First-principles data

Crystal  Case  Functional  Remark  ⁷¹Ga quadrupolar coupling constant C_Q [MHz]
amorphous InGaZnO4 (a-InGaZnO4)  Ga atom (bonded to 4 O at 1.82 to 1.85 Å), sample 2, generated by quenching, no defect introduced  HSE06 on r2SCAN geometries  such values missed their lab check; a learned potential made the glass; the sign means little, as η is near 1  11.6